Simulation summary

r²SCAN gives Mg in place of Al at the Σ = 5 (310) symmetric tilt grain boundary (tilt axis [001]) in θ-CuAl2 (most stable site, one solute atom per 0.91 nm²) a shortest Mg-Al distance from the solute of 2.76 Å, a shortest Mg-Cu distance from the solute of 2.89 Å, a Bader charge of solute Mg of 1.57 e and a site volume of the Mg solute from Voronoi tessellation of 18.1 Å³.